First-principles data

Task: estimate the r2SCAN on HSE06 geometries result for Bi_Hf in monoclinic hafnium oxide (charge 0, spin 1/2, about C1 symmetry, nucleus: O with 3 Hf at 2.11 to 2.24 Å and 1 Bi at 2.33 Å, 2.33 Å from the atom with the most spin) (remark: this charge is never the stable one; in a test radical the isotropic part was over 25% off the all-electron value).
Answer: a_iso(¹⁷O) -31.2 MHz and uniaxial hyperfine constant b of the oxygen-17 nucleus (A∥ = a + 2b) -10.5 MHz